Simulation summary

Calculations on rhombohedral PbCd4Te5 (R3m) with DFT-PBEsol yield an atomic volume of 36.3 A^3/atom.
Calculations on Ca2BiTlS5 (Cmc21) (at 6 GPa) with PET-OMat-S (machine-learned potential) yield an atomic volume of 21.8 A^3/atom.